We ran HSEsol on BaSrO2 in R-3m and found that its static relative permittivity is 28. We ran Boltzmann equation in r²SCAN, with Sc's mass set to 88.9 on Sc2Si2O7 in P2_1/m (temperature: 300, grain: 20, mass of: Sc, mass: 88.9) and found that its average lattice thermal conductivity at 300 K for a grain size of 20 nm (BTE, r2SCAN, atomic mass of one element modified) is 2.05 W/(m K). We ran HSE06 on Rb2Sb4S7 in P21/c and found that its calculated min. direct gap is 1.94 eV. When CuBS2 in I-42d is calculated with ensemble Monte Carlo (on r²SCAN's valleys corrected by HSE06), the electron drift velocity reduction from E_peak to 2E_peak is 15 %, the maximum electron drift velocity is 1.60 10⁷ cm/s, the field required for 90% of maximum electron velocity is 41 kV/cm, the Monte Carlo electron mobility along the field is 940 cm²/Vs, the average energy per electron in an electric field of 100 kV/cm is 0.304 eV and the transient electron drift velocity averaged over the initial 50 nm at 100 kV/cm is 1.91 10⁷ cm/s. We ran time-dependent r²SCAN on kalininite (ZnCr2S4) and found that its energy loss at the strongest EEL peak by time-dependent density functional theory is 21.4 eV. We ran r2SCAN on Tb2SeS2 in Pnma (temperature: 300) and found that its lattice thermal conductivity along the most conductive direction at 300 K (BTE, r2SCAN) is 4.47 W/(m K), its κL (avg., isotopically pure, 300 K, r2SCAN-BTE) is 3.41 W/(m K), its 4-phonon to total scattering rate ratio for heat-carrying modes (phonon BTE, r2SCAN, 300 K) is 4.9 %, its thermal-conductivity-weighted median phonon mean free path at 300 K from r2SCAN BTE calculations is 24.1 nm, its phononic thermal conductivity κph parallel to the crystallographic a axis at 300 K from the BTE at the r2SCAN level is 2.93 W/(m K) and its b-axis lattice thermal conductivity at 300 K from the Boltzmann transport equation with r2SCAN is 4.47 W/(m K). When Ca3Pr3Si4 in Amm2 is calculated with r2SCAN, the ħω_p (r²SCAN) is 1.68 eV, the electrical resistivity of a square nanowire 8 nm wide at 300 K (r2SCAN) is 109.3 μΩ·cm, the phonon-limited resistivity at 77 K from the Ziman formula (r2SCAN) is 20.20 μΩ·cm, the τ_Drude (300 K, r2SCAN) is 14.1 fs, the temperature coefficient of the phonon-limited resistivity at 300 K in r2SCAN is 0.361 % per K and the resistivity anisotropy ρ_max/ρ_min (r2SCAN) is 5.93. When LiGeSbTe3 in Imm2 is calculated with r2SCAN, the theoretical density is 5.75 g/cc, the formation energy ΔEcp relative to the most competing phases is 51 meV/atom, the cohesive energy Ec is 2.80 eV per atom and the N(EF) is 0.03 per eV per atom. When Ca2CdAs2 in Cmc2_1 is calculated with r²SCAN+rVV10, the lattice thermal conductivity along the most conductive direction at 300 K (BTE, r2SCAN) is 2.65 W/(m K). When NiAuGa4 in P4/mmm is calculated with Meep, on r²SCAN, the dense-line contrast of the mask is 93.2 % and the mask ΔBF between two pitches is 13.2 nm. We ran r2SCAN on RuCu2Zn5 in I4/mmm and found that its ΔHf is -0.1 eV per atom. We ran r2SCAN on Gd2Ni2O5 in P4/mmm (remark: the magnetic order is undecided) and found that its net spin moment is 0.0 μB per atom. When Sr2Pd2Zn15 in R-3m is calculated with r2SCAN, the electrical resistivity of a square nanowire 8 nm wide at 300 K (r2SCAN) is 30.9 μΩ·cm. When SrCu2O2 in I4_1/amd is calculated with PBE0, of the electrons alone, at long wavelengths, the n_max − n_min is 0.037 and the refractive index is 2.162. When ZnInON in Pca21 is calculated with r2SCAN, the bulk modulus is 137 GPa. When Ni2Ru in C2/m is calculated with r2SCAN, the calculated band gap is 0.0 eV. When Sr4Rh3C5 in C2/m is calculated with r2SCAN, the ratio of the second-largest to the largest principal plasma energy is 0.43, the solar-weighted absorptance of a planar surface is 60 %, the light transmittance τv of a layer of thickness 200 nm under daylight illumination is 0.00 %, the −ε1/ε2 at 555 nm is 0.00, the reflectivity R(λ = 555 nm) is 38 % and the reflectance contrast between polarisations at 555 nm is 15 points. When Pb4Zr3TiO12 in P1 (carriers: holes) is calculated with HSE06, the smallest principal hole effective mass (HSE06) is 0.71 m0, the HSE06 hole effective mass along the heaviest direction is 1.06 m0, the assured DOS mass md* for holes from HSE06 is 0.95 m0, the valence band complexity factor Nv*K* from HSE06 is 2.9, the assured hole complexity factor calculated with the HSE06 hybrid functional is 1.3 and the min[E_VB1(k) − E_VB2(k)] for the top two valence bands near the VBM (HSE06) is 0.47 eV. When BiMnO3 in Pnma is calculated with r²SCAN+rVV10, the shear elastic modulus is 57 GPa and the tensile modulus is 154 GPa. We ran r²SCAN+rVV10 on KNbCl6 in F-43m and found that its cell volume per atom is 29 Å3/atom. We ran r2SCAN on the (102) facet of Ca2CdZnS4 in I-42m and found that its surface energy per unit area is 0.5 J/m^2. We ran r2SCAN on Ni5Si in Cmmm and found that its ΔHf is -0.3 eV per atom. We ran Boltzmann equation in r²SCAN on BaLa2ZnO5 in I4/mcm and found that its off-diagonal share of the lattice thermal conductivity at 300 K from r2SCAN Boltzmann transport is 18.93 %, its max/min LTC anisotropy at 300 K (DFT-r2SCAN + BTE) is 1.16, its lowest principal lattice thermal conductivity at 300 K from the phonon Boltzmann equation with r2SCAN force constants is 2.38 W/(m K), its mode-averaged phonon linewidth normalized by frequency at 300 K with the r2SCAN meta-GGA is 3.6 % and its average lattice thermal conductivity at 300 K from the Boltzmann transport equation with r2SCAN is 2.51 W/(m K). We ran r2SCAN on the (121) surface of Ti3P in P42/n and found that its surface energy per unit area is 2.2 J/m^2. When Zr3Cu4Si2 in P-62m is calculated with r2SCAN, the root mean square Fermi velocity is 2.57 10⁵ m/s, the a-axis plasma frequency is 2.03 eV, the plasma frequency for light polarized along b is 2.03 eV and the c-axis plasma frequency is 2.30 eV. We ran AMSET without the carriers' screening of phonons (r²SCAN's bands fitted to HSE06's, with spin-orbit coupling) on HgTeSe2 in C2/m and found that its electron mobility at 300 K (AMSET) is 98 cm²/Vs, its AMSET-calculated power factor (PF) at 300 K, maximised over electron concentration is 15.3 μW/(cm K²), its thermoelectric power from AMSET for 10¹⁹ electrons/cm³ at 300 K is -260 μV/K, its maximum n-type thermoelectric figure of merit at 300 K for an assumed κL is 0.33, its electron mobility μe at 300 K along the second-highest-mobility axis (AMSET) is 88 cm²/Vs and its electron POP scattering rate at 300 K (undoped crystal) is 70.7 per ps. We ran QSGW on AgZn2GaSe4 in I-42m and found that its calculated band gap is 2.6 eV. When Sr4Zr3TiO12 in P-1 is calculated with r²SCAN+rVV10, the highest AO figure of merit for longitudinal acoustic waves is 0.64 10⁻¹⁵ s³/kg, the largest Brillouin scattering figure of merit n⁷p²/ρv is 35.0 10⁻⁹ m² s/kg, the mean refractive index change per unit pressure is -0.17 10⁻³ per GPa and the maximum stress-optic coefficient is 5.24 per TPa. We ran PBE0 on BaSb2O6 in P-31m and found that its calculated band gap is 5.7 eV. When zinc-blende GaN in F-43m (wavelength: 193) is calculated with HSE06 with independent particles, at long wavelengths, the independent-particle refractive index n(λ → ∞) from the HSE06 band structure is 2.18 and the HSE06 independent-particle birefringence in the long-wavelength limit is 0.000. As measured, GaN (F-43m) has a refractive index of 2.3 (zincblende, at 1550 nm). When TiSeBr in P2_1/m is calculated with r²SCAN+D4, the photon-energy span of the hyperbolic band is 0.32 eV, the C* (CIE L*C*h) is 9, the L* value is 54, the a* (CIE 1976 L*a*b*) is -1, the CIE 1976 colour parameter b* is -9 and the solar-weighted absorptance of a planar surface is 70 %. We ran r2SCAN on SrCa3Cu in P2_1/m and found that its theoretical density is 2.32 g/cc, its formation energy ΔEcp relative to the most competing phases is 50 meV/atom, its cohesive energy Ec is 2.39 eV per atom and its N(EF) is 0.93 per eV per atom.